Computed values

Compound  Symmetry  Functional  Static dielectric constant κ
wurtz-stannite Ag2CdGeS4  -  r2SCAN meta-GGA  9
ordered Sn0.5Ge0.5Te  R3m  r2SCAN+rVV10  161
CsKLiGaF6  F-43m  r2SCAN meta-GGA  15
CsCu2ICl2  P21/m  r2SCAN+rVV10  6
Cs2NaSbF6  Fm-3m  r2SCAN meta-GGA  9
RbScTe2  R-3m  r2SCAN+rVV10  13
TaBO4  I41/a  r2SCAN meta-GGA  18
InTiTaO6  P21/c  r2SCAN meta-GGA  25
NaBaP  P-62m  r2SCAN meta-GGA  18
KCO  I4/mmm  r2SCAN meta-GGA  6
CsBiNb2O7  Pmc21  HSE06 hybrid DFT  24
Rb2C3O3  P-62m  r2SCAN meta-GGA  5